First-principles data

Compound & Space group & Method & Remark & Result & experiment \\
\hline
YScO$_{2}$(O$_{2}$) & Cm & HSE06 hybrid DFT & - & HSE06 lattice thermal conductivity in the a direction at 300 K from the phonon BTE 12.78 W/m-K; HSE06 phonon thermal conductivity in the b direction at 300 K from Boltzmann transport theory 11.45 W/m-K; c-axis lattice thermal conductivity at 300 K from the Boltzmann transport equation with HSE06 10.26 W/m-K; MFP below which phonons contribute 50% of κ$_{lat}$ at 300 K (HSE06, BTE) 32.8 nm; κ$_{L}$,avg (300 K, isotopically pure, BTE, HSE06) 11.48 W/m-K; four-phonon scattering fraction for heat-carrying phonons at 300 K (BTE, HSE06) 3.8 % & - \\
Ge$_{2}$Te$_{3}$ & P$\bar{3}$1m & HSE06+D3 & without scattering by electrons & HSE06 lattice thermal conductivity in the a direction at 300 K from the phonon BTE 2.13 W/m-K; HSE06 phonon thermal conductivity in the b direction at 300 K from Boltzmann transport theory 2.13 W/m-K; c-axis lattice thermal conductivity at 300 K from the Boltzmann transport equation with HSE06 1.55 W/m-K; HSE06 BTE lattice thermal conductivity κ$_{L}$ in the best-conducting direction at 300 K 2.13 W/m-K; κ$_{L}$,avg (300 K, isotopically pure, BTE, HSE06) 1.96 W/m-K & - \\
defect chalcopyrite ZnGa$_{2}$Te$_{4}$ & I$\bar{4}$ & HSE06 hybrid DFT & - & HSE06 lattice thermal conductivity in the a direction at 300 K from the phonon BTE 4.88 W/m-K; HSE06 phonon thermal conductivity in the b direction at 300 K from Boltzmann transport theory 4.88 W/m-K; c-axis lattice thermal conductivity at 300 K from the Boltzmann transport equation with HSE06 5.97 W/m-K; MFP below which phonons contribute 50% of κ$_{lat}$ at 300 K (HSE06, BTE) 95.1 nm; κ$_{L}$,avg (300 K, isotopically pure, BTE, HSE06) 5.36 W/m-K; four-phonon scattering fraction for heat-carrying phonons at 300 K (BTE, HSE06) 8.9 % & - \\
LiNbO3-type ZnSnO3 & R3c & HSE06 hybrid DFT & - & HSE06 lattice thermal conductivity in the a direction at 300 K from the phonon BTE 7.32 W/m-K; HSE06 phonon thermal conductivity in the b direction at 300 K from Boltzmann transport theory 7.32 W/m-K; c-axis lattice thermal conductivity at 300 K from the Boltzmann transport equation with HSE06 8.39 W/m-K; MFP below which phonons contribute 50% of κ$_{lat}$ at 300 K (HSE06, BTE) 53.2 nm; κ$_{L}$,avg (300 K, isotopically pure, BTE, HSE06) 7.77 W/m-K; four-phonon scattering fraction for heat-carrying phonons at 300 K (BTE, HSE06) 14.3 % & - \\
CuGa3As2Se2 & P-4m2 & HSE06 hybrid DFT & - & HSE06 lattice thermal conductivity in the a direction at 300 K from the phonon BTE 11.51 W/m-K; HSE06 phonon thermal conductivity in the b direction at 300 K from Boltzmann transport theory 11.51 W/m-K; c-axis lattice thermal conductivity at 300 K from the Boltzmann transport equation with HSE06 6.08 W/m-K; MFP below which phonons contribute 50% of κ$_{lat}$ at 300 K (HSE06, BTE) 147.0 nm; κ$_{L}$,avg (300 K, isotopically pure, BTE, HSE06) 9.83 W/m-K; four-phonon scattering fraction for heat-carrying phonons at 300 K (BTE, HSE06) 12.4 % & - \\
β-LaSc3(BO3)4 & R32 & HSE06 hybrid DFT & - & HSE06 lattice thermal conductivity in the a direction at 300 K from the phonon BTE 3.47 W/m-K; HSE06 phonon thermal conductivity in the b direction at 300 K from Boltzmann transport theory 3.47 W/m-K; c-axis lattice thermal conductivity at 300 K from the Boltzmann transport equation with HSE06 3.49 W/m-K; MFP below which phonons contribute 50% of κ$_{lat}$ at 300 K (HSE06, BTE) 7.3 nm; κ$_{L}$,avg (300 K, isotopically pure, BTE, HSE06) 3.53 W/m-K; four-phonon scattering fraction for heat-carrying phonons at 300 K (BTE, HSE06) 23.0 % & LaSc3(BO3)4 (monoclinic, C2/c): thermal conductivity 3.2 W/(m K) (single crystal, 300 K, undoped); LaSc3(BO3)4 (phase not stated): thermal conductivity 3.52 W/(m K) (undoped host) \\
YS$_{2}$ (yttrium sulfide) & C2/m & HSE06 hybrid DFT & - & HSE06 lattice thermal conductivity in the a direction at 300 K from the phonon BTE 9.33 W/m-K; HSE06 phonon thermal conductivity in the b direction at 300 K from Boltzmann transport theory 7.47 W/m-K; c-axis lattice thermal conductivity at 300 K from the Boltzmann transport equation with HSE06 8.00 W/m-K; MFP below which phonons contribute 50% of κ$_{lat}$ at 300 K (HSE06, BTE) 34.9 nm; κ$_{L}$,avg (300 K, isotopically pure, BTE, HSE06) 8.28 W/m-K; four-phonon scattering fraction for heat-carrying phonons at 300 K (BTE, HSE06) 4.0 % & - \\
CuPt-ordered GaAlAs2 & R3m & HSE06 hybrid DFT & - & HSE06 lattice thermal conductivity in the a direction at 300 K from the phonon BTE 46.56 W/m-K; HSE06 phonon thermal conductivity in the b direction at 300 K from Boltzmann transport theory 46.56 W/m-K; c-axis lattice thermal conductivity at 300 K from the Boltzmann transport equation with HSE06 39.36 W/m-K; MFP below which phonons contribute 50% of κ$_{lat}$ at 300 K (HSE06, BTE) 209.5 nm; κ$_{L}$,avg (300 K, isotopically pure, BTE, HSE06) 44.99 W/m-K; four-phonon scattering fraction for heat-carrying phonons at 300 K (BTE, HSE06) 9.8 % & Al0.5Ga0.5As (alloy, F-43m): thermal conductivity 11 W/(m K) (alloy) \\
Ag$_{2}$InGaTe$_{4}$ (silver indium gallium telluride) & I$\bar{4}$ & HSE06 hybrid DFT & - & HSE06 lattice thermal conductivity in the a direction at 300 K from the phonon BTE 2.03 W/m-K; HSE06 phonon thermal conductivity in the b direction at 300 K from Boltzmann transport theory 2.03 W/m-K; c-axis lattice thermal conductivity at 300 K from the Boltzmann transport equation with HSE06 2.01 W/m-K; MFP below which phonons contribute 50% of κ$_{lat}$ at 300 K (HSE06, BTE) 140.4 nm; κ$_{L}$,avg (300 K, isotopically pure, BTE, HSE06) 2.03 W/m-K; four-phonon scattering fraction for heat-carrying phonons at 300 K (BTE, HSE06) 20.9 % & - \\
Fe$_{2}$AlO$_{2}$(BO$_{3}$) & Pbam & HSE06 hybrid DFT & without scattering by spins & HSE06 lattice thermal conductivity in the a direction at 300 K from the phonon BTE 4.88 W/m-K; HSE06 phonon thermal conductivity in the b direction at 300 K from Boltzmann transport theory 4.97 W/m-K; c-axis lattice thermal conductivity at 300 K from the Boltzmann transport equation with HSE06 11.34 W/m-K; κ$_{L}$,avg (300 K, isotopically pure, BTE, HSE06) 7.18 W/m-K; HSE06 BTE lattice thermal conductivity κ$_{L}$ in the best-conducting direction at 300 K 11.34 W/m-K & - \\
Ca$_{2}$Zr$_{3}$O$_{8}$ (calcium zirconium oxide) & C2/m & HSE06 hybrid DFT & - & HSE06 lattice thermal conductivity in the a direction at 300 K from the phonon BTE 4.80 W/m-K; HSE06 phonon thermal conductivity in the b direction at 300 K from Boltzmann transport theory 6.79 W/m-K; c-axis lattice thermal conductivity at 300 K from the Boltzmann transport equation with HSE06 7.42 W/m-K; MFP below which phonons contribute 50% of κ$_{lat}$ at 300 K (HSE06, BTE) 41.1 nm; κ$_{L}$,avg (300 K, isotopically pure, BTE, HSE06) 6.29 W/m-K; four-phonon scattering fraction for heat-carrying phonons at 300 K (BTE, HSE06) 4.3 % & - \\
Ca$_{3}$AlAs$_{3}$ (calcium aluminum arsenide) & Pnma & HSE06 hybrid DFT & - & HSE06 lattice thermal conductivity in the a direction at 300 K from the phonon BTE 1.70 W/m-K; HSE06 phonon thermal conductivity in the b direction at 300 K from Boltzmann transport theory 3.48 W/m-K; c-axis lattice thermal conductivity at 300 K from the Boltzmann transport equation with HSE06 1.45 W/m-K; MFP below which phonons contribute 50% of κ$_{lat}$ at 300 K (HSE06, BTE) 14.9 nm; κ$_{L}$,avg (300 K, isotopically pure, BTE, HSE06) 2.23 W/m-K; four-phonon scattering fraction for heat-carrying phonons at 300 K (BTE, HSE06) 6.4 % & - \\